compound, symmetry, theory, total magnetic moment per atom [μ_B/atom]
SrPt4As6 (strontium platinum arsenide), C2/c, HSE06 hybrid DFT, 0.00